{"compound": "fcc indium metal(110) slab", "system": "8.5 Å thick", "method": "BLYP", "remark": "doubtful", "density of states within about 0.2 eV of the Fermi level [states/eV per atom]": 0.536}
{"compound": "theta-Al₂Cu(100) slab", "system": "6.1 Å thick", "method": "DFT (PBE)", "remark": "doubtful", "density of states within about 0.2 eV of the Fermi level [states/eV per atom]": 0.421}